Simulation summary

RPBE gives a single Mo adatom on Cu(100) with Pt in a quarter of its top layer (remark: the same calculation in r2SCAN+rVV10 missed its lab check on metal adatoms; functionals disagree on its spin; the added element's arrangement is assumed) an adsorption energy relative to the free atom (negative = bound) of -2.547 eV.
DFT-r2SCAN gives N adatom on Os2Al3-type Ru2Al3(110), one per surface cell (surface area per cell: 155 Å²) a d(Al–N), mean over bonds between added atoms and substrate of 2.10 angstrom and a d(Ru–N), mean over bonds between added atoms and substrate of 1.84 angstrom.
DD-PBE0 on r2SCAN geometries gives an added Ge atom in a-SiCN:H (H content 39 at.%) (net charge +2, Fermi energy at midgap, cell average over ground-state sites) (remark: not checked against measurements; the glass is a bond-switching model) a solution energy referenced to the isolated Ge atom of -0.22 eV.
RPBE on rescaled r2SCAN geometries predicts that an isolated [110] wire in vacuum, 1.66 nm in diameter, of NiSi2 (Fm-3m, cubic) (wire stoichiometry Ni21Si42, 63 atoms in the 1D unit cell, temperature 300 K, axial current flow) (remark: not checked against measurements) has a G_ball (ΔE_F = -0.2 eV) of 14.7 G₀, a G_ball (ΔE_F = -0.1 eV) of 15.7 G₀, a G_ball (ΔE_F = +0.1 eV) of 14.8 G₀ and a G_ball (ΔE_F = +0.2 eV) of 14.7 G₀.
r2SCAN+rVV10 gives a full inhibitor layer of (diethylamino)trimethylsilane (bound by SiMe3(NEt2) → SiC7H18N* + ½ H2) on bare (0001) face of ruthenium (1.57 nm² surface unit cell, packing density 1.9 molecules/nm²) a maximum gap diameter in the layer after loss of its most weakly bound molecule of 6.6 angstrom, a θ_vdW of 0.90, a maximum opening diameter of 1.5 angstrom and an average height of each molecule's highest atom above the surface of 5.5 angstrom.
PBE0-D3(BJ)//ωB97X-D3(BJ) predicts that the gas-phase ion-pair formation e⁻ + HfF3(NH3) → HfF3⁻ + NH3⁺ + e⁻ (remark: not checked against measurements) has a thermochemical onset at 0 K of 9.78 eV.
r2SCAN+rVV10 predicts that a free-standing HfO2 slab (parent phase: polar orthorhombic Pca21, orientation: (001), cation layers: 2) (c as the polar axis, uptake of 2 H2O per surface plus transfer of 1 H⁺ from the positive to the negative surface, cell area 26 Å²) (remark: the same calculation in HSE06 missed its lab check; sensitive to the arrangement of H; the k-mesh can miss a band edge) has an ionisation energy from the bulk band edge (polarisation's positive face) of 6.03 eV and an E_vac − E_VBM(bulk) at the negative polar surface of 6.18 eV.
PBE0-D3(BJ)//ωB97X-D3(BJ) gives the entrance-channel complex of the gas-phase MoCl4 + Si2H6 → Mo(SiH3)2Cl4 oxidative addition (triplet spin state) (remark: not checked against measurements) a ΔH(298 K) relative to separated reactants of -17.0 kJ mol⁻¹.
HSE06 on r2SCAN+rVV10 geometries predicts that (Li, In)-codoped w-ZnO with Li on 8.33% and In on 8.33% of cation sites (zero pressure, single Zn40Li4In4O48 SQS realization, uniform (no nucleation or domain walls) switching through the layered hexagonal structure) has a calculated band gap (at the transition state) of 2.20 eV.
ωB97M-V//ωB97X-D3(BJ) gives the gas-phase dissociation GaMe(NH2)2⁻ → Ga(NH2)2 + CH3⁻ (remark: not checked against measurements; the ion is at best metastable) an E_diss at 0 K of 2.94 eV.
LDA on PBEsol geometries predicts that randomly placed Al atoms on Ta sites in TaC (Fm-3m) (5.8 per 100 lattice sites, or 12% of the Ta sites) has a N(E_F) of 0.28 states/(eV atom).
r2SCAN on HSE06 geometries predicts that C replacing O next to interstitial Cu (C_O–Cu_i) in alpha-quartz SiO2 (P3_221, trigonal) (charge +1, spin 1, about C1 symmetry, nucleus: Si with 3 O at 1.60 to 1.68 Å and 1 C at 1.79 Å, 1.79 Å from the atom with the most spin) (remark: the ground state is unsure) has a net unpaired spin inside the atomic Voronoi polyhedron of 0.024 electrons.
HSE06 on r2SCAN geometries predicts that an In atom (bonded to 5 O; 2.95 Å from the defect) at an O vacancy (charge +2; the missing O was bonded to 4 In; nearest metals In at 2.2 Å, In at 2.5 Å, In at 2.9 Å, In at 3.0 Å and In at 3.6 Å) in amorphous-phase In2O3 (remark: such values missed their lab check, which had only other elements; a learned potential made the glass) has a ¹¹⁵In NMR quadrupolar coupling parameter C_Q of 307 MHz.
rev-vdW-DF2 gives CH3 overlayer on W(110) (periodic surface cell of 1.14 square nanometres) (remark: lies above a mixture of thinner and denser layers in rev-vdW-DF2) an E_ads per adsorbate at 11.4 nm⁻² (average, negative = bound) of -1.84 eV.
PBE0-D3(BJ)//ωB97X-D3(BJ) predicts that the gas-phase dissociative ionization e⁻ + CF3CH2 → CH2=CF2 + F⁺ + 2 e⁻ (parent molecule: 2,2,2-trifluoroethyl radical) (remark: not checked against measurements) has a thermochemical onset at 0 K of 20.12 eV.
r2SCAN with a full core hole gives an O atom (neighbours Ga at 1.82 Å (which has 4 O), Zn at 1.88 Å (4 O), Zn at 2.01 Å (4 O), Ga at 2.22 Å (5 O); 3.53 Å from the defect) at an O vacancy (charge +2; the missing O was bonded to 2 In and 2 Zn; nearest metals Zn at 1.8 Å, Zn at 2.1 Å, In at 2.3 Å, In at 2.7 Å and Ga at 3.3 Å) in amorphous mixed oxide of indium, gallium and zinc in the atomic proportions 2:1:1 (broadening = 1 eV, energy calibrated to expt. ZnO peak) (remark: such values missed their lab check; a learned potential made the glass; includes a lasting rearrangement of the glass) a rising-edge energy at 0.25 Mb in the O K-edge absorption spectrum of 532.82 eV, a center of mass of the O K-edge XAS spectrum between 528 and 548 eV of 538.85 eV, an energy position of peak 1 of 3 in the O K-edge X-ray absorption near-edge structure of 535.7 eV, a position of the 2nd of 3 oxygen K-edge absorption peaks of 537.3 eV and a hν at O K-edge XAS peak 3 of 3 of 544.5 eV.
rev-vdW-DF2//PBE0-D3(BJ) gives the gas-phase reaction Al(CH3)Cl2 → Al(CH3)Cl + Cl (remark: not checked against measurements) a heat of reaction, ΔH, at 298 K of 476.7 kJ mol⁻¹.
ωB97M-V//ωB97X-D3(BJ) gives bond cleavage in gaseous HCS⁻ yielding CS⁻ and a neutral H atom (remark: not checked against measurements) an E_diss at 0 K of 2.98 eV.
B2GP-PLYP-D3(BJ)//ωB97X-D3(BJ) predicts that gaseous Fe(O2CH) (name: (formato)iron) (remark: not checked against measurements) has a VDE (anion) of 1.30 eV.
DFT-r2SCAN predicts that oxygen vacancy in amorphous Ga–Zn–O (Ga:Zn = 1:2) (realization no. 4 of the 156-atom cell) (remark: a learned potential made the glass; not checked against measurements) has a macroscopic migration barrier, highest saddle on the easiest long-range path minus deepest-site energy, q = +2 of 1.85 eV.
DFT-HSE06 predicts that a Si vacancy near the interface of SiO2 on Si(110) (1.0 Å into the Si from interface 1, at a site bonded to 1 O + 3 Si) (remark: one site in one model; includes a wider rearrangement of the stack; this method missed its lab check) has a trap energy E_T − E_V for the +1/0 transition, referenced to the Si valence band of 0.11 eV, an E_CBM(Si) − ε(+1/0) of 1.02 eV, a thermodynamic charge-state transition energy (+1/0) measured from the valence band top of amorphous SiO2 of 3.64 eV, a separation between the amorphous SiO2 conduction-band edge and the +1/0 trap level, E_C − E_t of 3.83 eV, a trap energy E_T − E_V for the 0/-1 transition, referenced to the Si valence band of 1.12 eV and an E_CBM(Si) − ε(0/-1) of 0.01 eV.
rev-vdW-DF2 gives substitutional Pt at the Ta site 3.3 Å below the Si-terminated TaSi2(10-12) surface (remark: this method missed its lab check on pure metals) a Pt_Ta defect formation energy with chemical potentials from solid Pt and solid Ta of 1.18 eV and a segregation energy E_seg with respect to the same type of site at a depth of 4.2 Å (negative if this site is favoured) of -0.45 eV.
r2SCAN+rVV10 predicts that wurtzite GaN doped with 8.33% Lu on the cation sites (zero external stress, random alloy modelled by one Ga44Lu4N48 SQS) (remark: not checked against measurements) has a c-axis longitudinal acoustic velocity with piezoelectric stiffening of 7.33 km/s.
r2SCAN with HSE06 band edges predicts that P replacing Zn (P_Zn) in GaInZnO4 (R3m, rhombohedral) (chemical potentials referenced to the elemental phases) (remark: an unsure finite-size correction; not checked against measurements) has an energy of defect formation with the Fermi level at the gap centre of -3.97 eV and a lowest-formation-energy charge state at midgap of 3 e.